Computed values

## SiH<sub>4</sub>(ads) → SiH<sub>3</sub>(ads) + H(ads) on Mo(110) at an I precoverage of 6.2 nm⁻², periodic surface cell of 1.12 square nanometres
r2SCAN+rVV10//rev-vdW-DF2 results
remark: the same calculation in rev-vdW-DF2 missed its lab check on clean surfaces' barriers; the layer rearranges into a higher form than its reference, and a lower one may exist; it may split as it lands; the saddle is mainly another motion than the bond's breaking
activation barrier from the adsorbed reactant: 0.35 eV

## SiCl<sub>3</sub>OC(CH<sub>3</sub>)(CHC(CH<sub>3</sub>)(O))(a) → SiCl<sub>2</sub>OC(CH<sub>3</sub>)(CHC(CH<sub>3</sub>)(O))(a) + Cl(a) over NiSi(010) (Ni/Si-terminated, axes b < a < c)
optB88-vdW//rev-vdW-DF2 results
remark: the same calculation in rev-vdW-DF2 missed its lab check; a lower, chelated state may have been missed
activation barrier from the adsorbed reactant: 0.68 eV

## the reaction CH3OH* → CH3* + OH* on Ir(211) precovered with 12.8 F per nm², 1.09 nm² cell
RPBE//rev-vdW-DF2 results
remark: the barrier may be far too high, as the path may not begin at the reactant's lowest pose
activation barrier from the adsorbed reactant: 2.29 eV
energy of the transition state less that on the clean surface, both relative to the gas: -0.06 eV

## the reaction Ru(Me-amd)2(CO)2* → Ru(Me-amd)(CO)2* + Me-amd* on Ru(10-15) precovered with 11.8 H per nm², 1.69 nm² cell, Me-amd: N,N'-dimethylacetamidinate
r2SCAN+rVV10//rev-vdW-DF2 results
remark: the same calculation in rev-vdW-DF2 missed its lab check on clean surfaces' barriers; an adsorbed state may be short-lived; the barrier may be far too high, as the path may not begin at the reactant's lowest pose; the saddle has no imaginary mode on a rigid slab
activation barrier from the adsorbed reactant: 0.63 eV

## the reaction Ni(iPr-amd)2* → Ni(iPr-amd)* + iPr-amd* on Al-terminated NiAl(100), iPr-amd: N,N'-diisopropylacetamidinate
optB88-vdW//rev-vdW-DF2 results
remark: the same calculation in rev-vdW-DF2 missed its lab check; an adsorbed state has a lower form, perhaps behind a barrier; the path may rise further; only an estimate, as no saddle converged
activation barrier from the adsorbed reactant: 0.40 eV

## CHCO* dissociation into CH* and CO* on Rh(100)
RPBE//rev-vdW-DF2 results
activation barrier from the adsorbed reactant: 0.30 eV

## the reaction Ti(N(CH3)2)Cl2* → TiCl2* + N(CH3)2* on Si/Ti-terminated Ti5Si3(0001)
rev-vdW-DF2 results
remark: this method missed its lab check; the program warned about an electronic state
activation barrier from the adsorbed reactant: 0.58 eV

## Hf(HCl)(NH)Cl* → Hf(NH)Cl* + HCl* on Hf/N-terminated HfN(100)
r2SCAN+rVV10//rev-vdW-DF2 results
remark: the same calculation in rev-vdW-DF2 missed its lab check; freeing the products takes more than this barrier; a reactant or product has no intact minimum; further bonds break past the saddle
activation barrier from the adsorbed reactant: 0.23 eV

## reaction SiH<sub>2</sub>Cl<sub>2</sub>* → SiHCl<sub>2</sub>* + H* on Si-terminated CoSi<sub>2</sub>(111) precovered with 3.4 (EtCp) per nm², periodic surface cell of 1.49 square nanometres
rev-vdW-DF2 results
remark: this method missed its lab check on clean surfaces' barriers; the layer has a lower arrangement that the search missed; the barrier may be too high, as the path starts above the reactants' lowest state; DFT didn't follow the whole path
activation barrier from the adsorbed reactant: 1.01 eV
energy of the transition state relative to the gas-phase reactant: 0.62 eV

## the reaction cyclo[CH2CH2CH2CH2CH2CH2]* → cyclo[CH2CH2CH2CH2CH2CH]* + H* on Si/Ti-terminated C54-TiSi2(131) (axes a < b < c)
rev-vdW-DF2 results
remark: this method missed its lab check
activation barrier from the adsorbed reactant: 0.91 eV
energy of the transition state relative to the gas-phase reactant: 0.09 eV